Calculated properties

DFT (r2SCAN) run on rhombohedral Hg₃CdSe₄ (R3m) finished: second-order elastic constant C44 = 11.99 GPa, Poisson's ratio (Voigt–Reuss–Hill average) = 0.374, longitudinal sound speed in the polycrystalline material = 3.084 km s⁻¹, polycrystalline transverse sound velocity = 1.385 km s⁻¹, ΘD (elastic) = 150.5 K
WC run on HfMnCoSn (F-43m) finished: electronic density of states near the Fermi level (within about 0.2 eV) = 0.284 states/eV per atom, ⟨vF⟩ = 1.601 10⁵ m/s
PET-OMAD-S+D3(BJ) (machine-learned potential) run on monoclinic WMg₄Te₃O₁₆ (C2), under biaxial strain of -3% in the (001) plane, other dimensions fixed finished: strain energy = 21.46 meV atom⁻¹, direction-averaged in-plane stress σip (positive for tension) = -11.20 GPa
GFN1-xTB (tight binding) run on monoclinic Ge₃Si (P2₁/m), under biaxial strain of +2% in the (001) plane, other dimensions fixed finished: minimum optical phonon frequency ω_min at the Γ point (imaginary modes negative) = 52.23 1/cm
DFT (PBEsol) run on zinc-blende WN finished: electronic density of states near the Fermi level (within about 0.2 eV) = 0.921 states/eV per atom, ⟨vF⟩ = 4.693 10⁵ m/s, energy relative to the P63mc phase = 472.0 meV atom⁻¹
v2-sregTM run on tetragonal Sc₂Na₂As₂O (I4/mmm), uniaxial strain ∥ [001]: +1.2% finished: electronic density of states near the Fermi level (within about 0.2 eV) = 0.082 states/eV per atom
hybrid DFT (HSE06) run on cubic NbTaCs₆Se₈ (P-43m), same cell size and shape as Cs₆TaNbPo₈ finished: strong-absorption onset (α = 10 μm⁻¹) = 3.111 eV, 589 nm reflectivity = 11.59 %, refractive index at a wavelength of 589 nm = 2.032, imaginary part of the refractive index at 589 nm = 0.000, refractive index at a wavelength of 193 nm = 1.565, imaginary part of the refractive index at 193 nm = 0.682
hybrid DFT (HSE06) run on tetragonal PtFeHf₂Sb₂ (I-42d), biaxially strained by +2.4% in the (001) plane finished: unit-cell parameter a = 6.350 Å, c-axis length = 12.07 Å, density ρ = 11.62 g/cm³, average nearest-neighbor distance = 2.662 Å, shortest Hf–neighbor distance in the first coordination shell = 2.658 Å, longest Hf bond length in the first coordination shell = 3.380 Å
PET-OMat-S (machine-learned potential) run on orthorhombic In₃AlRh₂Co₂Fe₄Hf₄ (Fmm2) finished: bulk elastic modulus = 161 GPa
LAK run on B4BiAsSb2 (Amm2), +0.8% biaxial strain in the (001) plane finished: median photon energy hν for optical transitions = 5.121 eV
SCAN+rVV10 run on FeCl2F6 (R-3), at 1.5 GPa finished: electronic density of states near the Fermi level (within about 0.2 eV) = 0.585 states/eV per atom, spin polarization around the Fermi energy = 99.99 %, maximum local spin moment = 2.354 Bohr magnetons
DFT (r2SCAN) run on rhombohedral CdHgSTe (R3m), biaxially strained by +2% in the (0001) plane finished: ε⊥ (normal to the (0001) plane) = -1.601 %
DFT (r2SCAN) run on tetragonal InCo₄Sc₅ (P4/mmm) finished: bulk elastic modulus = 92 GPa
hybrid DFT (HSE06) run on Sr3Ru2O7 (I4/mmm), +3.6% shear strain between [110] and [001] finished: net magnetization = 0.33 μ_B/atom
DFT (r2SCAN) run on monoclinic In₂ScSiS₂ (C2/c), external pressure of 1 GPa finished: unit-cell parameter a = 6.689 Å, lattice constant b = 12.79 Å, c-axis length = 6.502 Å, density ρ = 4.690 g/cm³, average nearest-neighbor distance = 2.650 Å
DFT (PBEsol) run on trigonal Al₂GaAs₃ (P3m1) finished: density ρ = 4.218 g/cm³, average nearest-neighbor distance = 2.457 Å, unit-cell parameter a = 4.014 Å, c-axis length = 9.829 Å, average distance from the As site to its 4 nearest neighbors = 2.458 Å